DFT results

tetragonal zircon BVO (I4_1/amd) by G₀W₀@r2SCAN -> calculated band gap by G0W0 4.08 eV
monoclinic AlTlI4 (P2_1/c) by G₀W₀@r2SCAN -> calculated band gap by G0W0 5.38 eV
trigonal MgAs2O6 (P-31m) by G₀W₀@r2SCAN -> calculated band gap by G0W0 6.26 eV
matlockite-type strontium chlorofluoride by G₀W₀@r2SCAN -> calculated band gap by G0W0 9.25 eV
cubic indium germanate (Fd-3m) by G₀W₀@r2SCAN -> calculated band gap by G0W0 3.50 eV [experiment: In2Ge2O7 (C2/m): band gap 4.43 eV]
Na4(AsO4)(OH) (Pnma) by G₀W₀@r2SCAN -> calculated band gap by G0W0 7.41 eV
Sc4Zr3O12 (P-1) by G₀W₀@r2SCAN -> calculated band gap by G0W0 6.43 eV
BiScO4 (Cmmm), against: Si by G₀W₀@r2SCAN -> calculated band gap by G0W0 1.97 eV
delta′-SrSiO3 (P21/c) by G₀W₀@r2SCAN -> calculated band gap by G0W0 7.92 eV
rhombohedral ZnSbO3 (R3) by G₀W₀@r2SCAN -> calculated band gap by G0W0 2.59 eV
orthorhombic GaCdSbS (Pca2_1) by G₀W₀@r2SCAN -> calculated band gap by G0W0 1.47 eV
two-layer pseudowollastonite (calcium metasilicate) (C2/c) by G₀W₀@r2SCAN -> calculated band gap by G0W0 7.97 eV
monoclinic WSn3O6 (C2/c) by G₀W₀@r2SCAN -> calculated band gap by G0W0 2.18 eV
orthorhombic CdHoCsTe3 (Cmcm) by G₀W₀@r2SCAN (remark: 4f levels left out) -> calculated band gap by G0W0 2.89 eV
CsAlBr4 (Pnma) by G₀W₀@r2SCAN -> calculated band gap by G0W0 7.36 eV
Ba8Ti3Nb4O24 (P-3m1) by G₀W₀@r2SCAN -> calculated band gap by G0W0 3.67 eV